Crystal	Space group	System	Functional	Result
Pb₂NiHo	#63	no spin	r2SCAN	E_form -0.19 eV per atom
PdIr₂Ge	#127	-	r2SCAN	crystal density 16.12 g/cc; energy above the convex hull of competing phases 138 meV/atom; E_coh per atom 5.70 eV per atom; N(E_F) 0.70 per eV per atom